Simulation summary

Compound	Space group	Case	Theory	Remark	E_opt (vertical), electron photoionization to the conduction band from charge 0 [eV]
monoclinic HfO2	P21/c	interstitial B, net spin 0 μB at charge +1 and 1 μB at charge 0	HISS	one charge is never the lowest (negative U); such values missed their lab check	2.47